Calculated properties

Crystal & System & Theory & Remark & Result \\
\hline
gaseous MoO(OH)⁺ & triplet, cation of: hydroxooxomolybdenum & ωB97X-D3(BJ) & - & harmonic wavenumber (mode 1 of 6 in ascending order) 172 cm-1; harmonic wavenumber (mode 2 of 6 in ascending order) 484 cm-1; harmonic wavenumber (mode 3 of 6 in ascending order) 542 cm-1; harmonic wavenumber (mode 4 of 6 in ascending order) 806 cm-1; harmonic wavenumber (mode 5 of 6 in ascending order) 1151 cm-1; harmonic wavenumber (mode 6 of 6 in ascending order) 3846 cm-1 \\
α-cristobalite SiO$_{2}$(101) slab bearing 4.9 NH$_{2}$ per square nanometer of surface & band of the Si-N stretch of NH2 bonded to Si (mixed with the motion of the slab's own bonds; 7 modes per cell), 1.6 nm² supercell & r²SCAN+rVV10 & such values missed their lab check in r2SCAN+rVV10; one of several forms of this termination & harmonic wavenumber (intensity-weighted mean) 870 cm-1; harmonic wavenumber with D in place of H 829 cm-1 \\
β-Si$_{3}$N$_{4}$(0001) functionalized with OH at 6.0/nm² and NH at 6.0/nm² & band of the bend of OH bonded to Si (mixed with the bend of NH bonded to two Si; motion of the slab's own bonds; 9 modes per cell), 1.5 nm² supercell & r²SCAN+rVV10 & such values missed their lab check in r2SCAN+rVV10 & harmonic wavenumber (intensity-weighted mean) 996 cm-1 \\
monoclinic zirconium oxide & C$_{i}$, charge +4, C1 symmetry, local vibrational mode: the 3rd highest of 4, mostly of atoms other than the defect's C & PBEsol at r²SCAN's lattice & its lab check passed, but had no case like this; the structure may be metastable in r2SCAN & harmonic wavenumber 1067 cm-1 \\